non-crystalline SiO2 bearing 4.1 fluorine atoms per nm², etch step (*O)SiF3 + HF(g) + H2O(g) → *OH + H2O(g) + SiF4(g) (HF breaking the last Si-O back bond, with H2O as the proton's relay; once the site has reacted with 1 HF), at the Si that starts bonded to F at 1.56, F at 1.57, F at 1.57 and O at 1.61 Å, whose 1.61 Å bond breaks, 1.45 nm² cell by r2SCAN+rVV10 (remark: one patch of a glass that a learned potential made; one site of one small amorphous model; the saddle may be that of another motion; the surface is metastable, as it has a lower form) → ZPE correction to the activation energy from the adsorbed state 0.00 eV, ZPE(TS) − ZPE(separated reactants) 0.18 eV